Simulation summary

Task: estimate the DFT-PBEsol result for monoclinic indium germanate (at a pressure of 6 GPa).
Answer: average electron effective mass 0.25 m0